HSE06-D3(BJ)//r2SCAN+rVV10 predicts that the etch step (*CH2)SiF3 + HCl(g) → *CH3 + SiClF3(g) (HCl breaking the last Si-C back bond) on hydroxylated (101) face of α-cristobalite (SiO2) bearing 4.9 Q³ silanols per nm² (simulation cell of 1.63 nm²) (remark: r2SCAN+rVV10 missed its lab check on barriers) has an activation barrier (from the adsorbed state) of 2.18 eV, a transition-state energy (relative to the separated reactants) of 1.71 eV and a reverse barrier (from the adsorbed products) of 2.40 eV.
r2SCAN+rVV10 predicts that the etch step Cl2(g) → Cl (on a further Si) + Cl (on a further Si), with the surface's Si-Si and Si-Si parted, and Si-F formed (the first reaction of Cl2 near the Si-Si back bond of (*Si)SiF3; once the site has reacted with 2 F2) on F-terminated Si(111) (one F per surface Si atom) (simulation cell of 1.15 nm²) (remark: this method missed its lab check on barriers; an adsorbed atom starts beneath the surface; another bond may react more easily) has an activation barrier (from the adsorbed state) of 1.07 eV, a transition-state energy (relative to the separated reactants) of 0.85 eV and an overall barrier (largest rise from any state to a later one) of 1.07 eV.
HSE06-D3(BJ)//r2SCAN+rVV10 predicts that the etch step (*N)2(*NH)SiF + H2O(g) → (*N)2SiF(OH)···*NH2 (H2O adding across the Si-N back bond (to *NH)) on amorphous Si3N4 with 4.3 F and 4.3 NH per nm² (at the Si that starts bonded to F at 1.59, N at 1.69, N at 1.80 and N at 1.84 Å, 1.16 nm² cell) (remark: r2SCAN+rVV10 missed its lab check on barriers; its edge-sharing tetrahedra may be unusually reactive; one patch of a glass that a learned potential made; one site of one small amorphous model; the surface is metastable, as it has a lower form) has an activation barrier (from the adsorbed state) of 2.01 eV and a transition-state energy (relative to the separated reactants) of 1.40 eV.
HSE06-D3(BJ)//r2SCAN+rVV10 with a ωB97M-V cluster correction predicts that the etch step (*Ge)(*GeH)2GeH + HBr(g) → (*GeH)2GeHBr + *GeH (HBr breaking the Ge-Ge back bond) on Ge(110), with one H on each top Ge atom (1.36 nm² cell) (remark: r2SCAN+rVV10 missed its lab check on barriers) has an activation barrier (from the adsorbed state) of 2.28 eV, a transition-state energy (relative to the separated reactants) of 2.14 eV, a reverse barrier of 2.37 eV and an overall barrier (largest rise from any state to a later one) of 2.28 eV.
RPBE//r2SCAN+rVV10 gives the reaction WCl4* → WCl3* + Cl* (further dissociation; following WCl5 → WCl4* + Cl*; the grafted W is bonded to seven Cu of the surface) on bare Cu(111) (0.88 nm² cell) (remark: not checked against measurements) an activation barrier of 0.13 eV and a reverse barrier of 0.13 eV.
rev-vdW-DF2//r2SCAN+rVV10 gives the reaction SiH4(g) → SiH3* + H* (dissociative adsorption) at two atoms of one trimer (bare As and bare As) on clean GaAs (111)B substrate with the (2×2) surface structure (A = 1.66 nm² per surface cell) (remark: r2SCAN+rVV10 missed its lab check on barriers; a lower path may exist) an activation barrier (from the adsorbed state) of 1.91 eV, a transition-state energy (relative to the separated reactants) of 1.67 eV and an overall barrier (largest rise from any state to a later one) of 1.91 eV.
rev-vdW-DF2//r2SCAN+rVV10 predicts that the reaction Zn(C2H5)2(g) → ZnC2H5* + C2H5* (dissociative adsorption; ZnC2H5 goes to the Sb atom and C2H5 to the In atom) at two bonded surface atoms (bare In and bare Sb) on clean InSb(110) surface (A = 1.80 nm² per surface cell) (remark: r2SCAN+rVV10 missed its lab check on barriers) has an activation barrier (from the adsorbed state) of 0.53 eV, a transition-state energy (relative to the separated reactants) of -0.15 eV, a reverse barrier of 0.67 eV and an overall barrier (largest rise from any state to a later one) of 0.53 eV.
RPBE//r2SCAN+rVV10 predicts that the reaction O-H* + Hf(NEtMe)4 → O-Hf(NEtMe)3* + HNEtMe (first ligand exchange) on monoclinic HfO2(-111) bearing 2.3 terminal OH, 2.3 bridging OH and 2.3 H2O per nm² (hydroxylated) (in-plane supercell area of 1.31 nm²) (remark: r2SCAN+rVV10 missed its lab check on barriers; other bonds change too) has an activation barrier (from the adsorbed state) of 0.25 eV.
HSE06-D3(BJ)//r2SCAN+rVV10 gives the reaction O-H* + InBr3 → O-InBr2* + HBr (first ligand exchange) on hydroxylated bixbyite In2O3(111) surface with a bridging OH density of 3.4 nm⁻² (A = 1.78 nm² per surface cell) (remark: r2SCAN+rVV10 missed its lab check on barriers; the saddle may be that of another motion) an activation barrier (from the adsorbed state) of 2.07 eV, a transition-state energy (relative to the separated reactants) of -0.66 eV, a reverse barrier (from an intermediate) of 0.41 eV and an overall barrier (largest rise from any state to a later one, desorption included) of 2.42 eV.
HSE06-D3(BJ)//r2SCAN+rVV10 gives the reaction Zn(C2H5)2(g) → ZnC2H5* + C2H5* (dissociative adsorption; ZnC2H5 goes to the As atom and C2H5 to the In atom) at a threefold atom at the trench's edge and the dimer atom that it bears (bare In and bare As) on clean InAs(001)(2×4)-β2 (A = 2.96 nm² per surface cell) (remark: r2SCAN+rVV10 missed its lab check on barriers) an activation barrier (from the adsorbed state) of 0.42 eV, a transition-state energy (relative to the separated reactants) of -0.84 eV, a reverse barrier of 0.58 eV and an overall barrier (largest rise from any state to a later one) of 0.42 eV.
rev-vdW-DF2//r2SCAN+rVV10 gives the etch step H(g) → H (on the site's own Ge), with the surface's Ge-Si and Ge-Cl parted, and Si-Cl formed (the first reaction of H• near the Ge-Si back bond of (*Si)GeCl3; once the site has reacted with 2 Cl2) on Si0.5Ge0.5(100)-(2×1) with one Cl per dimer atom (1.22 nm² cell, Ge site starting with 2.17, 2.17 and 2.17 Å bonds to Cl and one 2.52 Å bond to Si) (remark: r2SCAN+rVV10 missed its lab check on barriers; another bond may react more easily; includes the strain of a crowded layer; one random arrangement of the alloy; semilocal DFT tends to lower or remove radicals' barriers; the path was followed in a higher electronic state) an activation barrier (from the adsorbed state) of 0.16 eV, a transition-state energy (relative to the separated reactants) of 0.10 eV and an overall barrier (largest rise from any state to a later one) of 0.16 eV.
rev-vdW-DF2//r2SCAN+rVV10 predicts that the reaction GeH4(g) + NH2* → NH(GeH3)* + H2(g) (exchange with a surface group; the molecule's Ge atom gives one of its own H atoms to the leaving group, and takes the surface's) at a surface Al atom on otherwise clean AlN(10-10) (a neighbouring N bears H, 1.23 nm² cell) (remark: not checked against measurements; a lower path may exist; the reference surface relaxed to a lower form; the surface rearranged as it relaxed) has an activation barrier (from an intermediate) of 3.20 eV, a transition-state energy (relative to the separated reactants) of 2.17 eV and a reverse barrier (from the adsorbed products) of 2.11 eV.
HSE06-D3(BJ)//r2SCAN+rVV10 gives the reaction NH3(g) → NH2* + H* (dissociative adsorption; NH2 goes to the Al atom and H to the As atom) at two bonded surface atoms (bare Al and bare As) on clean AlAs(110) surface (in-plane supercell area of 1.36 nm²) (remark: r2SCAN+rVV10 missed its lab check on barriers) an activation barrier (from the adsorbed state) of 2.00 eV, a transition-state energy (relative to the separated reactants) of 0.21 eV and a reverse barrier of 0.56 eV.
r2SCAN+rVV10 predicts that the etch step *AlCl + HCl(g) → *AlCl-Cl + H (on 1 Cl) (HCl splitting its H-Cl bond; once the site has reacted with 1 HCl) on clean a-Al2O3 surface (initial Al coordination: O at 1.71, O at 1.79, O at 1.82, Cl at 2.11 Å, lateral cell area 1.11 nm²) (remark: not checked against measurements; a lower path may exist; one patch of a glass that a learned potential made) has an activation barrier (from the adsorbed state) of 0.87 eV and a transition-state energy (relative to the separated reactants) of 0.30 eV.
rev-vdW-DF2//r2SCAN+rVV10 predicts that the etch step CH3Cl(g) → CH3 (on 3 Ti) + Cl (on 3 Ti) (CH3Cl breaking its C-Cl bond) on pristine Ti(0001) surface (surface area of 1.19 nm² per cell) (remark: not checked against measurements; its electronic state is in doubt; r2SCAN+rVV10's magnetism here may be an artefact; the saddle may be that of another motion) has an activation barrier (from the adsorbed state) of -0.02 eV, a transition-state energy (relative to the separated reactants) of -0.64 eV and a reverse barrier of 3.59 eV.
rev-vdW-DF2 on r2SCAN+rVV10 geometries gives the reaction In-O + H2 → In-H + H-O of one molecule with one In-O bond in InGaZnO4 in non-crystalline form (site: one bond selected for low TS energy, length: 2.2 Å, attacked In neighbours: 5 O, leaving O neighbours: 2 Zn + 2 In, angles to the bond at O: 103°, 104°, 105°) (remark: barely checked against measurements; a learned potential made the glass; other bonds change too; probably about 0.2 eV too low, to judge by coupled cluster on molecules; the search is unsure in glasses with a metal; reducing the cations instead may be far more favourable; next to no barrier is left with zero-point energy) an activation barrier (from the molecule's lowest state beside the bond) of 0.01 eV.